Task: estimate the HISS result for Ba2Al3GaTe8 in P-42m, no. 111.
Answer: compression modulus 24 GPa

Q: What does MS1 give for La2AsSe in P4/mmm, no. 123?
A: The D(E) averaged from about 0.2 eV below to about 0.2 eV above E_F is 0.381 states/eV per atom and the average electron speed at the Fermi level is 6.842 10⁵ m/s.

Q: What does r2SCAN0 give for LiLu2AuO2Te2 in P-4m2, no. 115?
A: The calculated direct band gap is 2.595 eV.

Q: What does r²SCAN give for Al2ZrO5 in Cmcm, no. 63 (under biaxial strain of +1% in the (001) plane, other dimensions fixed)?
A: The mean nearest-neighbor separation is 1.897 Å, the d_min(O–first shell) is 1.829 Å and the first-shell O bond distance (max.) is 2.253 Å.

Q: What does r2SCAN-L give for ZrCu3 in P6_3/mmc, no. 194?
A: The calculated energy band gap is 0.00 eV.

Q: What does r²SCAN give for Cs2CdZn2O4 in C2/m, no. 12?
A: The highest phonon frequency at q = 0 for the cell used in the calculation is 471.2 1/cm.

Q: What does r2SCAN+D3(BJ)-ATM give for Mg2Y2LuIn in P-3m1, no. 164?
A: The D(E) averaged from about 0.4 eV below to about 0.4 eV above E_F is 0.698 states/eV per atom and the mixing enthalpy with respect to P-3m1 Mg2Y3In and P-3m1 Mg2Lu3In is -4.790 meV per atom.

Q: What does GGA-PBEsol give for KCaBN2 in I-4m2, no. 119?
A: The lowest zone-center optical phonon frequency (negative if imaginary) is 97.15 1/cm, the average high-frequency dielectric constant is 3.063 and the long-wavelength index of refraction (isotropic average) is 1.750.